{"compound": "In₂RhHf₆", "space_group": "P6̄2m, hexagonal", "method": "r2SCAN meta-GGA", "calculated SOC-corrected band gap [eV]": 0.00}
{"compound": "C20H18CdN8O10", "space_group": "P-1", "method": "r²SCAN+rVV10", "distance between the nearest oxygen and hydrogen atoms [Å]": 0.97, "distance between the nearest nitrogen and hydrogen atoms [Å]": 1.03, "distance between the nearest carbon and hydrogen atoms [Å]": 1.09, "distance between the nearest carbon and nitrogen atoms [Å]": 1.16, "distance between the nearest carbon and oxygen atoms [Å]": 1.21, "NN C–C separation [Å]": 1.39}